Simulation summary

Q: What does PET-MAD-S 1.6 (machine-learned potential) give for 9R-BaO$_3$Ru (space group R-3m, no. 166) (+1.6% uniaxial strain along [0001])?
A: The strain energy is 1.895 meV per atom and the axial stress under uniaxial loading (tensile positive) is 2.720 GPa.